Q: What does DD-r2SCAN give for V$_\text{O}$-La$_\text{Al}$ in alpha-aluminium oxide (μ$_{tot}$(q = +2) = 0 μB, μ$_{tot}$(q = +1) = 1 μB, q = +1 in a metastable atomic configuration) (remark: such values missed their lab check)?
A: The Franck–Condon energy E$_{FC}$ in final charge state +2, from the ground-state geometry of initial charge state +1 is 1.54 eV, the Huang–Rhys factor on the q = +2 potential energy surface, starting from the q = +1 structure is 26, the effective phonon energy ħΩ in charge state +2, along the +2/+1 configuration coordinate is 52 meV, the Franck–Condon energy E$_{FC}$ in final charge state +1, from the ground-state geometry of initial charge state +2 is 1.50 eV, the Huang–Rhys factor on the q = +1 potential energy surface, starting from the q = +2 structure is 25 and the effective phonon energy ħΩ in charge state +1, along the +2/+1 configuration coordinate is 52 meV.

Q: What does HSE06 on r2SCAN geometries give for the recoil ejection of C from the surface of 4H-SiC(0001), with one OH on each top Si atom (C knocked outward at 0° to the surface normal, starting 2.67 Å below the highest atom, 4 C-Si bonds to the substrate, 0.98 nm² supercell at 0 K) (remark: not checked against measurements)?
A: The neutral C removal energy at frozen geometry is 13.72 eV.

Q: What does RPBE give for F migration in bulk Ru (remark: the same calculation in r2SCAN missed its lab check)?
A: The Q (formation + migration) is 1.95 eV.

Q: What does HISS give for self-trapped holes (a peroxide at charge +2) in amorphous InGaZnO4 (cooled at 3 K/ps) (on atoms within a few Å of an O site at the top of the valence band, originally bonded to Ga at 1.86 Å, Zn at 2.01 Å, Ga at 2.08 Å, Zn at 2.16 Å) (remark: a learned potential made the glass; not checked against measurements, and a related check on crystals missed; one site in one model)?
A: The E$_{CBM}$ - E(+2/0) is 1.98 eV and the E(+2/0) - E$_{VBM}$ is 1.50 eV.

Q: What does GGA-PBEsol give for structurally amorphous W$_{45}$Si$_{30}$N$_{25}$ (melted and then quenched) (remark: its elements have begun to separate, so it may depend on the cell's size; a learned potential made the glass)?
A: The characteristic distance from N to its nearest N neighbour is 2.66 Å, the typical distance from N to its nearest Si neighbor is 1.84 Å, the typical distance from N to its nearest W neighbor is 2.03 Å, the characteristic distance from Si to its nearest Si neighbour is 2.50 Å, the typical distance from Si to its nearest W neighbor is 2.50 Å and the characteristic distance from W to its nearest W neighbour is 2.70 Å.

Task: estimate the HSE result for C on N's site next to Li on Al's site in wurtzite AlN in P63mc (charge -2, spin 1/2, about C3v symmetry, nucleus: Li with 3 N at 1.99 to 2.00 Å and 1 C at 2.21 Å, part of the defect, 2.21 Å from the atom with the most spin).
Answer: site-projected net spin of p character (PAW sphere) 0.008 electrons

Task: estimate the HSE result for the cross-layer V_Te–C_Te complex in freestanding single-layer 2H-MoTe$_2$ (remark: such sites, shapes and spins missed their lab check).
Answer: nearest-neighbor C–Mo distance in charge state -1 1.97 Å, C Bader charge, charge state -1 -1.22 e, nearest-neighbor C–Mo distance in charge state -2 1.98 Å and C Bader charge, charge state -2 -1.21 e

Q: What does r2SCAN+rVV10//rev-vdW-DF2 give for the reaction HCl* → Cl* + H* on Ru/Si-terminated CsCl-type RuSi(110) precovered with 6.2 P per nm² (surface cell area 0.97 nm²) (remark: not checked against measurements; the surface itself rearranges)?
A: The ΔE$_{rxn}$ (species adsorbed separately) is -0.41 eV.

Q: What does RPBE//rev-vdW-DF2 give for the reaction CH2CHCC* → CHCHCC* + H* on Si/Ti-terminated Ti5Si3(0001) (remark: not checked against measurements; the program warned about an electronic state)?
A: The ΔE$_{rxn}$ (species adsorbed separately) is -0.61 eV.

Q: What does LAK on r2SCAN geometries give for an In atom (neighbours O at 2.09, 2.10, 2.11 and 2.54 Å; nearest metal Ga at 3.17 Å; 1.84 Å from the defect) with the most spin in its sphere at an O vacancy with one H 3.9 Å away (charge 0; as H on metal; the missing O was bonded to 1 In and 2 Ga; the metals nearest to the vacant site are Ga at 1.8 Å, In at 1.8 Å, Ga at 2.3 Å, In at 3.3 Å and Ga at 3.5 Å) in In-Ga-O in the amorphous phase (In:Ga at. ratio 1:5) (remark: a learned potential made the glass; this form is never the stable one in HSE06)?
A: The s-orbital spin population in the atom's PAW sphere is 0.093 electrons, the spin-up minus spin-down p occupancy of the atom's PAW sphere is 0.074 electrons and the atomic d spin population ρ$_d$ within the PAW radius is 0.003 electrons.

Q: What does r2SCAN with half a core hole give for an O atom (neighbours Ga at 1.86 Å (which has 4 O), Ga at 1.87 Å (4 O), Ga at 1.91 Å (4 O)) in Ga-Zn-O in the amorphous phase (Ga:Zn at. ratio 2:1) (pristine, quenched model 7, 1 eV broadening, energies calibrated against the measured ZnO peak) (remark: not checked against measurements; a learned potential made the glass)?
A: The absolute height of the 1st of 2 peaks in the oxygen K-edge absorption spectrum is 1.29 Mb and the maximum cross-section σ$_{max}$ of O K-edge absorption peak 2 of 2 is 0.67 Mb.

Task: estimate the r²SCAN result for an In atom (bonded to 5 O; 3.54 Å from the defect) at an O vacancy with one H 3.0 Å away (charge -1; as H on metal; the missing O was bonded to 1 In and 3 Zn; the metals nearest to the vacant site are Zn at 1.4 Å, Zn at 1.5 Å, In at 2.1 Å, Zn at 2.5 Å and Zn at 3.2 Å) in amorphous In-Zn oxide (In:Zn = 1:3) (remark: such values missed their lab check, which had only other elements; a learned potential made the glass; it may ionize in a larger cell; metals trap two of the electrons, and in HSE06 such forms are almost never as stable as charge +1).
Answer: C_Q (e²qQ/h) of ¹¹⁵In -175 MHz and quadrupole asymmetry parameter η 0.70